First-principles data

Crystal  Space group  System  Functional  Remark  Energy of substitution [eV]
chromium silicon telluride  R-3  antimony substituting for silicon, substituted fraction x = 1/6  DFT (LDA)  doubtful: it includes the strain energy of another functional's geometry  0.52